DFT results

- bilayer of ZrSSe (S-Zr-Se from the bottom) in AbC BaC stacking, sites labeled bottom to top, uppercase for anions and lowercase for cations: r2SCAN+rVV10 distance from the top atomic plane of the lower layer to the bottom atomic plane of the upper layer 3.118 Å, interlayer C-mode frequency (rigid-layer approximation) 14.9 cm-1, interlayer breathing frequency ωLB in the rigid-layer model 34.4 cm-1
- parallel bilayer of GaSe-type AlS in AbbA BccB stacking, sites labeled bottom to top, uppercase for anions and lowercase for cations: rev-vdW-DF2 (remark: not checked against measurements) distance from the top atomic plane of the lower layer to the bottom atomic plane of the upper layer 3.171 Å, electrostatic potential step Δφ across the slab (vacuum above minus below) 9.2 mV, interlayer C-mode frequency (rigid-layer approximation) 20.3 cm-1, interlayer breathing frequency ωLB in the rigid-layer model 40.7 cm-1, difference in mean electrostatic potential at the atomic sites (upper layer minus lower) 8.2 mV
- bilayer of WSiGeN4 (N-Si-N-W-N-Ge-N from the bottom) in AbBcBbA BcCaCcB stacking, sites labeled bottom to top, uppercase for anions and lowercase for cations: r2SCAN+rVV10 distance from the top atomic plane of the lower layer to the bottom atomic plane of the upper layer 2.935 Å, interlayer C-mode frequency (rigid-layer approximation) 14.9 cm-1, interlayer breathing frequency ωLB in the rigid-layer model 27.2 cm-1
- MoSSe/MoSSe bilayer (AbA BcB, bottom layer Se-Mo-S, top layer S-Mo-Se, both read upward), compressed along the stacking direction at 2 GPa, stacking written bottom first, anions in caps: r2SCAN+rVV10 (remark: not checked against measurements) distance from the top atomic plane of the lower layer to the bottom atomic plane of the upper layer 2.862 Å, electrostatic potential step Δφ across the slab (vacuum above minus below) -96.1 mV, interlayer C-mode frequency (rigid-layer approximation) 24.9 cm-1, interlayer breathing frequency ωLB in the rigid-layer model 44.0 cm-1, valence-band splitting Δv(K) between the two highest bands 100 meV, difference in mean electrostatic potential at the atomic sites (upper layer minus lower) -93.9 mV
- PtSSe/ZrS2 heterobilayer (top/bottom) in AbC/AcB stacking, upper layer Se-Pt-S bottom to top, site letters run upward, cations lowercase and anions uppercase, layers constrained to equal in-plane lattice constants: rev-vdW-DF2 (remark: not checked against measurements; sensitive to the choice of valence shells) distance from the top atomic plane of the lower layer to the bottom atomic plane of the upper layer 2.989 Å
- vdW heterojunction of 1L MgCl2 on 1L SnS2 with antiparallel AbC-AcB stacking order, site letters run upward, cations lowercase and anions uppercase, layers constrained to equal in-plane lattice constants: LDA (remark: not checked against measurements) distance from the top atomic plane of the lower layer to the bottom atomic plane of the upper layer 2.976 Å, electrostatic potential step Δφ across the slab (vacuum above minus below) 124.1 mV, interlayer C-mode frequency (rigid-layer approximation) 19.3 cm-1, interlayer breathing frequency ωLB in the rigid-layer model 38.1 cm-1
- an antiparallel bilayer of CdI2-type ZnBr2 on GaSe in AbbA BaC stacking, sites lettered from the bottom, anions in capitals, strained to a common lattice: LDA (remark: not checked against measurements) distance from the top atomic plane of the lower layer to the bottom atomic plane of the upper layer 3.150 Å, electrostatic potential step Δφ across the slab (vacuum above minus below) 84.1 mV, interlayer C-mode frequency (rigid-layer approximation) 13.5 cm-1, interlayer breathing frequency ωLB in the rigid-layer model 27.3 cm-1
- a bilayer of H-MoSeTe (Se-Mo-Te from the bottom) in AbA BaB stacking, sites lettered from the bottom, anions in capitals: optB86b-vdW (remark: not checked against measurements; sensitive to the choice of valence shells) distance from the top atomic plane of the lower layer to the bottom atomic plane of the upper layer 3.280 Å
- bilayer of GaSe-type GaInS2 (S-In-Ga-S from the bottom) on PtSe2 in AbC AbbA stacking, site letters run upward, cations lowercase and anions uppercase, layers constrained to equal in-plane lattice constants: rev-vdW-DF2 (remark: not checked against measurements; sensitive to the choice of valence shells) distance from the top atomic plane of the lower layer to the bottom atomic plane of the upper layer 2.897 Å
- 0°-aligned MgBr2-on-SnSe2 heterobilayer in the AbC AbC registry, site letters run upward, cations lowercase and anions uppercase, layers constrained to equal in-plane lattice constants: rev-vdW-DF2 (remark: not checked against measurements; sensitive to the choice of valence shells) distance from the top atomic plane of the lower layer to the bottom atomic plane of the upper layer 3.208 Å
- PtSSe/HfS2 heterobilayer (top/bottom) in AbC/AcB stacking, upper layer S-Pt-Se bottom to top, site letters run upward, cations lowercase and anions uppercase, layers constrained to equal in-plane lattice constants: rev-vdW-DF2 (remark: not checked against measurements; sensitive to the choice of valence shells) distance from the top atomic plane of the lower layer to the bottom atomic plane of the upper layer 2.934 Å
- HfSe2-supported SnSSe layer (S-Sn-Se bottom to top) in AbC AbC registry, site letters run upward, cations lowercase and anions uppercase, layers constrained to equal in-plane lattice constants: r2SCAN+rVV10 (remark: not checked against measurements) distance from the top atomic plane of the lower layer to the bottom atomic plane of the upper layer 3.041 Å, electrostatic potential step Δφ across the slab (vacuum above minus below) 229.3 mV, interlayer C-mode frequency (rigid-layer approximation) 16.4 cm-1, interlayer breathing frequency ωLB in the rigid-layer model 28.1 cm-1, electron transfer from the bottom layer to the top layer 2.97 ×10¹² cm⁻²
- α-In2Se3-structured bilayer In2S3 with cation coordination 4-6-6-4 and site sequence AbBcA BaCcB from bottom to top, -2% in-plane biaxial strain, sites labeled bottom to top, uppercase for anions and lowercase for cations: optB86b-vdW (remark: not checked against measurements; a layer's own planes slip at some shifts, so it may keep its form only by symmetry) distance from the top atomic plane of the lower layer to the bottom atomic plane of the upper layer 2.942 Å, electrostatic potential step Δφ across the slab (vacuum above minus below) 11.6 mV, interlayer C-mode frequency (rigid-layer approximation) 14.5 cm-1, interlayer breathing frequency ωLB in the rigid-layer model 25.5 cm-1, difference in mean electrostatic potential at the atomic sites (upper layer minus lower) 11.2 mV
- bilayer of HfSSe (S-Hf-Se from the bottom) in AbC BcA stacking, sites labeled bottom to top, uppercase for anions and lowercase for cations: r2SCAN+rVV10 distance from the top atomic plane of the lower layer to the bottom atomic plane of the upper layer 3.212 Å, interlayer C-mode frequency (rigid-layer approximation) 10.0 cm-1, interlayer breathing frequency ωLB in the rigid-layer model 27.4 cm-1
- a parallel bilayer of CdCl2 in AbC AbC stacking, sites lettered from the bottom, anions in capitals: LDA (remark: not checked against measurements) distance from the top atomic plane of the lower layer to the bottom atomic plane of the upper layer 2.838 Å, interlayer C-mode frequency (rigid-layer approximation) 16.6 cm-1, interlayer breathing frequency ωLB in the rigid-layer model 31.5 cm-1
- parallel-stacked bilayer GaS in the AbbA BccB configuration, compressed along the stacking direction at 8 GPa, stacking written bottom first, anions in caps: LDA (remark: not checked against measurements) distance from the top atomic plane of the lower layer to the bottom atomic plane of the upper layer 2.435 Å, electrostatic potential step Δφ across the slab (vacuum above minus below) -60.9 mV, interlayer C-mode frequency (rigid-layer approximation) 39.1 cm-1, interlayer breathing frequency ωLB in the rigid-layer model 68.5 cm-1, difference in mean electrostatic potential at the atomic sites (upper layer minus lower) -61.0 mV